Simulation summary

- β-Si3N4(0001) with 6.0 NH2 and 6.0 NH per nm², etch step (*N)2(*NH)Si(OCH3) + HF(g) → (*N)2SiF(OCH3)···*NH2 (HF adding across the Si-N back bond (to *NH)), 1.50 nm² cell: r²SCAN+rVV10 energy of the highest occupied state of the initial slab, referenced to vacuum -4.30 eV, lowest unoccupied level of the slab relative to the vacuum level before reaction -0.53 eV, outward dipole moment of the cell at the TS relative to the unreacted surface -0.20 e Å
- (100) silicon with a 2×1 dimer reconstruction and every dimer atom singly F-terminated, etch step F2(g) → F (on a further Si and a further Si) + F (on a further Si), with the surface's Si-Si parted (the first reaction of F2 near the Sn-Si back bond of (*Si)SnF3; once the site has reacted with 2 F2; Sn in place of the reacting Si atom), computational cell spanning 1.18 nm² in the surface plane: r²SCAN+rVV10 (remark: its k-points omit Γ, so the gap may be too wide) energy of the highest occupied state of the initial slab, referenced to vacuum -7.17 eV, lowest unoccupied level of the slab relative to the vacuum level before reaction -5.54 eV
- low-cristobalite SiO2(101) carrying 4.9 single silanol (≡Si–OH) sites per nm², etch step (*O)3Si(OCH3) + HF(g) + H2O(g) → (*O)2SiF(OCH3) + *OH + H2O(g) (HF breaking the Si-O back bond, with H2O as the proton's relay), computational cell spanning 1.63 nm² in the surface plane: r²SCAN+rVV10 energy of the highest occupied state of the initial slab, referenced to vacuum -7.68 eV, lowest unoccupied level of the slab relative to the vacuum level before reaction -1.42 eV, position of the slab's highest occupied electronic level after the step and loss of any gaseous product (vacuum level set to zero) -7.78 eV, lowest unoccupied eigenvalue of the reacted slab, referenced to the vacuum level, with no gas-phase products present -1.30 eV
- bare amorphous HfO2, full inhibitor layer of aniline (bound by aniline → C6H6N* + H*), 1.19 nm² cell, 1.7 molecules per nm²: r²SCAN+rVV10 (remark: one patch of a glass that a learned potential made) highest occupied Kohn-Sham eigenvalue of the slab, measured from the vacuum level -5.13 eV, LUMO energy of the slab relative to the vacuum level -2.08 eV
- Ge(111), with one H on each top Ge atom, etch step (*Ge)3Ge(OH) + HF(g) → (*Ge)2GeF(OH) + *GeH (HF breaking the Ge-Ge back bond), 1.25 nm² cell: r²SCAN+rVV10 (remark: a structure isn't fully relaxed; its k-points omit Γ, so the gap may be too wide) energy of the highest occupied state of the initial slab, referenced to vacuum -4.75 eV, lowest unoccupied level of the slab relative to the vacuum level before reaction -3.27 eV
- initially bare wurtzite ZnO(10-10) in which 3.0 O per nm² have been substituted by S, simulation cell with a 1.34 nm² cross-section parallel to the surface: r²SCAN+rVV10 VBM position of the slab on the absolute vacuum scale -6.02 eV, CBM of the slab vs. vacuum -5.00 eV
- a-Al2O3 slab with 7.2 surface OH per nm², inhibitor layer of (diethylamino)trimethylsilane (bound by SiMe3(NEt2) + H* → SiC3H9* + C4H11N), 1.11 nm² slab cell, inhibitor loading 0.9 molecules/nm²: r²SCAN+rVV10 (remark: one patch of a glass that a learned potential made; the slab has a lower form; this layer may not form) highest occupied Kohn-Sham eigenvalue of the slab, measured from the vacuum level -6.45 eV, LUMO energy of the slab relative to the vacuum level -2.24 eV
- (2×1)-reconstructed Si0.5Ge0.5(100) surface with each dimer atom terminated by one hydrogen atom, etch step (*Si)Si(OH)3 + H2O(g) → *SiH + Si(OH)4(g) (H2O breaking the last Si-Si back bond; once the site has reacted with 2 H2O), Si site with initial bond lengths Si–O 1.63, 1.64, 1.65 Å and Si–Si 2.36 Å, 2.36 Å bond cleaved, 1.22 nm² cell: r²SCAN+rVV10 (remark: its k-points omit Γ, so the gap may be too wide; one random arrangement of the alloy) energy of the highest occupied state of the initial slab, referenced to vacuum -5.15 eV, lowest unoccupied level of the slab relative to the vacuum level before reaction -3.36 eV
- amorphous Si2N2O (1.7 NH2/nm², 3.4 OH/nm², 3.4 NH/nm²), full inhibitor layer of butanethiol (bound by BuSH + NH2* → C4H9S* + NH3), 1.18 nm² slab cell, inhibitor loading 1.7 molecules/nm²: r²SCAN+rVV10 (remark: another form might fill its gaps; one patch of a glass that a learned potential made; the slab has a lower form; this layer may not form) highest occupied Kohn-Sham eigenvalue of the slab, measured from the vacuum level -5.93 eV, LUMO energy of the slab relative to the vacuum level -1.45 eV